## trigonal AlAs₆In₅ in P31m
r²SCAN+D3(BJ) results
calculated smallest direct gap: 0.580 eV

## monoclinic IrNa₂O₄ in C2/m, (0 0 1)-oriented surface, 10.4 Å thick film
HSE06 results
largest spin moment on one atom: 0.505 μB

## tetragonal Cu₄GaSn₃Sr₂ in P4̄m2, neutral V_Sn (4-fold site), 30-atom host supercell, chemical potentials taken from the elemental phases
r2SCAN results
remark: doubtful
formation energy: 1.67 eV

## tetragonal Cu₂NbZn₃ in P4/mmm, Sn_Zn (14-fold site), substituted fraction x = 1/12
r2SCAN results
density of states within about 0.4 eV of the Fermi level: 0.325 states/eV per atom

## orthorhombic Fe₂RbTe₃ in C222₁, Rh_Fe, substituted fraction x = 1/8
PBEsol results
substitution energy: -0.22 eV

## tetragonal Cu₄La₅Zn in P4/mmm, (1 0 1)-oriented surface, 3.5 Å thick film
r2SCAN results
mean distance to the nearest neighbour: 2.729 Å
distance between the film's outermost nuclei: 4.010 Å
shortest distance between two atoms: 2.424 Å

## rhombohedral ordered Cs₁.₅Na₁.₅As in R3̄m, Pb_Na, substituted fraction x = 1/12
HISS results
calculated widest gap near the Fermi level: 0.665 eV
calculated gap between filled and empty levels: 0.665 eV

## monoclinic N₅Nb₃V₂ in Cm
r2SCAN results
lattice constant a: 7.473 Å
lattice constant b: 2.886 Å
lattice constant c: 9.724 Å
density: 7.483 g/cm³
mean distance to the nearest neighbour: 2.139 Å
β of the conventional cell: 107.5 °